First-principles data

optB88-vdW//r²SCAN+rVV10 predicts that the reaction [C2H5O]* + Mo(cht)(CO)3 → [C2H5O]Mo(cht)(CO)2* + CO (Mo(cht)(CO)3 = tricarbonyl(cycloheptatriene)molybdenum) at a full inhibitor layer of ethanol (bound by EtOH → C2H5O* + ½ H2; 6.7 per nm²) on pristine W(110) (slab cell with a surface area of 1.48 nm²) (remark: not checked against measurements; from a constrained structure, not a true saddle) has an ETS relative to the separated reactants of 4.16 eV and an Ea from the adsorbed state of 4.90 eV.
transition-state theory on r²SCAN+rVV10 predicts that tricarbonyl(trimethylenemethane)ruthenium adsorbed on a full inhibitor layer of dichlorodimethylsilane (bound by SiMe2Cl2 → SiC2H6Cl* + Cl*; 1.7 per nm²), less one molecule per cell, on clean TiN(100) surface (1.78 nm² periodic slab, gas held at 10 Pa) (remark: not checked against measurements; its electronic state is in doubt; with estimated vibrations) has a log10 of the equilibrium site occupancy (fraction of sites) by the intact molecule at 250 °C, neglecting reactions of -4.0.